First-principles data

When magnesium arsenide (MgAs₂) in No. 33 is calculated with PBEsol, the atomic volume is 26.7 Å3/atom.
We ran PBEsol on Pb₂HfGeN₄ in No. 8 (remark: without LO-TO splitting) and found that its maximum zone-center phonon frequency (no LO-TO splitting) is 797 cm^-1.